NaCu3ZrSe2S2 in Cmm2 by r2SCAN+SOC -> formation energy -0.9 eV per atom
CeCl6Cs2 in P-3m1 by SG4 -> formation energy -2.0 eV per atom; vs experiment: CeCl6Cs2 (phase not stated): formation enthalpy = -1974.1 kJ/mol (298 K)
N2OS3 in Cc by rev-vdW-DF2 -> formation energy 0.0 eV per atom
IrV7 in I4/mmm by GGA-PBEsol -> formation energy -0.3 eV per atom